Computed values

## amorphous HfO2 with 6.7 OH per nm², HfI4 adsorbed on a full inhibitor layer of bis(dimethylamino)dimethylsilane (bound by SiMe2(NMe2)2 + H* → SiC4H12N* + C2H7N; 1.7 per nm²), less one molecule per cell,, 1.19 nm² cell, gas at 10 Pa
transition-state theory on ωB97M-V//r2SCAN+rVV10 results
remark: not checked against measurements; one patch of a glass that a learned potential made; with estimated vibrations
common logarithm of the fraction of sites occupied by the intact molecule at equilibrium at 250 °C, disregarding reactions: -0.2